Calculated properties

rev-vdW-DF2//r²SCAN+rVV10 predicts that the reaction MoO2Cl2 → MoO2Cl* + Cl* at a full inhibitor layer of trimethoxy(propyl)silane (bound by Si(nPr)(OMe)3 → SiC6H15O3* + ½ H2; 1.8 per nm²) on bare Pt(111) (1.67 nm² cell) (remark: not checked against measurements; from a constrained structure, not a true saddle; the top may be a constrained point on the way into the layer) has a saddle-point energy relative to the isolated reactants of -0.19 eV and a change in transition-state energy on inhibition, inhibited minus uninhibited, most favourable site on each surface of 0.90 eV.

rev-vdW-DF2//r²SCAN+rVV10 predicts that the reaction [C6H13S]* + MoCl5 → Cl* + [C6H13S]MoCl4 at a full inhibitor layer of hexanethiol (bound by HexSH → C6H13S* + ½ H2; 5.6 per nm²), less one molecule per cell, on clean (100) surface of TiN (1.78 nm² surface unit cell) (remark: not checked against measurements; from a constrained structure, not a true saddle; the products lie above the transition state) has a saddle-point energy relative to the isolated reactants of -0.07 eV.

r²SCAN+rVV10 predicts that the etch step (*O)SiF3 + HF(g) + NH3(g) → *OH + NH3(g) + SiF4(g) (HF breaking the last Si-O back bond, with NH3 as the proton's relay; once the site has reacted with 1 HF) on amorphous SiO$_2$ with 4.1 × 10¹⁴ F atoms/cm² (Si center with bond distances of 1.56, 1.57 and 1.57 Å to F and 1.61 Å to O before reaction, 1.61 Å bond cleaved, 1.45 nm² simulation cell) (remark: this method missed its lab check on barriers; a barrierless path may exist; a higher saddle may lie on the way; one patch of a glass that a learned potential made; one site of one small amorphous model; the saddle covers only a later part of the step; the surface is metastable, as it has a lower form) has a ΔE$_{TS}$ vs. isolated reactants of -1.26 eV.

r²SCAN+rVV10 gives the reaction N-H* + WF6 → N-WF5* + HF at a full inhibitor layer of acetylacetone (enol) (bound by Hacac + NH2* → C5H7O2* + NH3; 3.4 per nm²) on amorphous Si3N4 with 4.3 NH2 and 4.3 NH per nm² (1.16 nm² cell) (remark: not checked against measurements; a structure isn't fully relaxed; from a constrained structure, not a true saddle; its edge-sharing tetrahedra may be unusually reactive; one patch of a glass that a learned potential made; the slab has a lower form) a saddle-point energy relative to the isolated reactants of 3.31 eV, a reaction barrier from the adsorbed state of 3.64 eV and a change in transition-state energy on inhibition, inhibited minus uninhibited, most favourable site on each surface of 3.75 eV.

ωB97M-V//r²SCAN+rVV10 predicts that the reaction HfCl4 → HfCl3* + Cl* at a full inhibitor layer of benzenethiol (bound by PhSH + OH* → C6H5S* + H2O; 4.2 per nm²), less one molecule per cell, on amorphous HfO$_2$ with 6.7×10¹⁴ OH/cm² (1.19 nm² surface unit cell) (remark: not checked against measurements; one patch of a glass that a learned potential made; the top may be a constrained point on the way into the layer) has a saddle-point energy relative to the isolated reactants of -0.72 eV, a reaction barrier from the adsorbed state of 0.89 eV and a change in transition-state energy on inhibition, inhibited minus uninhibited, most favourable site on each surface of 1.82 eV.

r²SCAN+rVV10 predicts that the reaction [C5H7O2]* + Mo(PhEt)2 → [C5H7O2]Mo(PhEt)* + PhEt (Mo(PhEt)2 = bis(ethylbenzene)molybdenum) at a full inhibitor layer of acetylacetone (enol) (bound by Hacac + OH* → C5H7O2* + H2O; 3.6 per nm²) on amorphous Al$_2$O$_3$ with 7.2×10¹⁴ OH/cm² (1.11 nm² surface unit cell) (remark: not checked against measurements; from a constrained structure, not a true saddle; one patch of a glass that a learned potential made; the slab has a lower form; the top may be a constrained point on the way into the layer; the true top may be higher) has a saddle-point energy relative to the isolated reactants of 1.68 eV.

PBE0-D3(BJ) on r²SCAN+rVV10 geometries predicts that the reaction Si-C + HCl → Si-Cl + H-C of one molecule with one Si-C bond in organosilicate glass (SiCOH) with 25% of its bridges as Si-CH$_2$-Si (Si$_{32}$C$_{16}$O$_{48}$H$_{32}$ model) (one typical bond, r = 1.84 Å, θ(Si–C–X) = 105°/106°/132°, nearest neighbors of attacked Si: 3 O and 1 C, of leaving C: 2 H and 2 Si) (remark: barely checked against measurements; the glass is a bond-switching model; probably about 0.2 eV too low, to judge by coupled cluster on molecules) has a barrier height ΔE‡ relative to the infinitely separated molecule and glass of 1.68 eV and a ΔE‡ relative to the molecule's lowest minimum beside the bond of 2.06 eV.

ωB97M-V//r²SCAN+rVV10 gives the reaction O-H* + BCl3 → O-BCl2* + HCl on amorphous Si$_2$N$_2$O surface terminated with 1.7 NH$_2$, 3.4 OH and 3.4 NH groups per nm² (1.18 nm² surface unit cell) (remark: r2SCAN+rVV10 missed its lab check on barriers; a lower path may exist; a proton moves first, over the path's highest saddle; its edge-sharing tetrahedra may be unusually reactive; one patch of a glass that a learned potential made; the slab has a lower form) a transition-state energy (relative to the separated reactants, after a proton's move) of -1.28 eV and a transition-state energy of a proton's move on adsorption (relative to the separated reactants) of -0.86 eV.

r²SCAN+rVV10 gives the reaction MoO2Cl2 → MoO2Cl* + Cl* at a full inhibitor layer of butylphosphonic acid (bound by BuPO3H2 → PC4H10O3* + ½ H2; 5.4 per nm²), less one molecule per cell, on clean W(110) (1.48 nm² surface unit cell) (remark: not checked against measurements; the inhibitors move aside, over an unknown barrier; the reference layer relaxed to a lower form; the top may be a constrained point on the way into the layer) a saddle-point energy relative to the isolated reactants of -0.70 eV.

r²SCAN+rVV10 predicts that the reaction MoO2Cl2 → MoOCl2* + O* at a full inhibitor layer of thiophene (bound by thiophene → C4H4S*; 2.6 per nm²) on clean Mo(110) (1.54 nm² surface unit cell) (remark: not checked against measurements) has a saddle-point energy relative to the isolated reactants of -1.50 eV, a reaction barrier from the adsorbed state of 0.79 eV, a change in transition-state energy on inhibition, inhibited minus uninhibited, most favourable site on each surface of 3.66 eV and an E(adsorbed products) − E(separated reactants) of -1.53 eV.

ωB97M-V//r²SCAN+rVV10 gives the reaction Ru(tmm)(CO)2* + H2 → Ru(tmm)(CO)(H2)* + CO on AlN(0001), with NH2 on three in four of the top Al atoms and NH3 on the rest, carrying the product of Ru(tmm)(CO)3 → Ru(tmm)(CO)2* + CO (1.00 nm² surface unit cell) (remark: not checked against measurements; the polar slab has an unscreened field; the precursor's own reaction is doubtful; the reference surface relaxed to a lower form) a saddle-point energy relative to the isolated reactants of 2.15 eV, an E(adsorbed products) − E(separated reactants) of 0.92 eV, a reaction energy including product desorption, relative to the separated reactants of 1.11 eV and an energy required to desorb the gaseous product of 0.19 eV.

optB88-vdW//r²SCAN+rVV10 predicts that the reaction [C6H17N2Si]* + Ru(tmm)(CO)3 → [C6H17N2Si]Ru(tmm)(CO)2* + CO (Ru(tmm)(CO)3 = tricarbonyl(trimethylenemethane)ruthenium) at a full inhibitor layer of bis(dimethylamino)dimethylsilane (bound by SiMe2(NMe2)2 → SiC6H17N2* + ½ H2; 1.9 per nm²) on clean Ru(0001) (1.57 nm² surface unit cell) (remark: not checked against measurements; an unconfirmed saddle) has a saddle-point energy relative to the isolated reactants of 1.26 eV and a reaction barrier from the adsorbed state of 1.89 eV.

rev-vdW-DF2//r²SCAN+rVV10 gives the reaction [C6H6N]* + HfCpCl3 → Cl* + [C6H6N]Hf(C5H5)Cl2 (HfCpCl3 = trichloro(cyclopentadienyl)hafnium) at a full inhibitor layer of aniline (bound by aniline → C6H6N* + ½ H2; 5.4 per nm²) on clean Cu(111) (1.48 nm² surface unit cell) (remark: not checked against measurements; a surface atom is drawn up, over an unknown barrier; an inhibitor lifts off the surface, over an unknown barrier; from a constrained structure, not a true saddle; includes a rearrangement of the surface; the top may be a constrained point on the way into the layer; the true top may be higher) a saddle-point energy relative to the isolated reactants of 1.06 eV and a reaction barrier from the adsorbed state of 1.48 eV.

HSE06-D3(BJ)//r²SCAN+rVV10 gives the reaction O-H* + MoOCl4 → O-MoCl4(OH)* on amorphous Ta$_2$O$_5$ with 4.7×10¹⁴ OH/cm² (1.27 nm² surface unit cell) (remark: r2SCAN+rVV10 missed its lab check on barriers; one patch of a glass that a learned potential made; the slab has a lower form) a saddle-point energy relative to the isolated reactants of -1.05 eV.

optB88-vdW//r²SCAN+rVV10 gives the reaction O-[C3H9Si]* + MoCl5 → O-MoCl4* + [C3H9Si]Cl at a full inhibitor layer of (dimethylamino)trimethylsilane (bound by SiMe3(NMe2) + H* → SiC3H9* + C2H7N; 2.7 per nm²), less one molecule per cell, on a-WO$_3$ surface (4.1 OH nm⁻²) representing the native oxide of tungsten (1.46 nm² surface unit cell) (remark: not checked against measurements; an unconfirmed saddle; one patch of a glass that a learned potential made) a saddle-point energy relative to the isolated reactants of 1.64 eV and a reaction barrier from the adsorbed state of 2.64 eV.

optB88-vdW//r²SCAN+rVV10 predicts that the reaction O-H* + MoCl5 → O-MoCl4* + HCl at a full inhibitor layer of (dimethylamino)trimethylsilane (bound by SiMe3(NMe2) + H* → SiC3H9* + C2H7N; 3.0 per nm²), less one molecule per cell, on hydroxylated monoclinic ZrO$_2$($\bar{1}$11) with 4.5 bridging OH nm⁻² (1.33 nm² surface unit cell) (remark: not checked against measurements; from a constrained structure, not a true saddle) has a saddle-point energy relative to the isolated reactants of -1.63 eV, a reaction barrier from the adsorbed state of 0.35 eV and a change in transition-state energy on inhibition, inhibited minus uninhibited, most favourable site on each surface of 0.25 eV.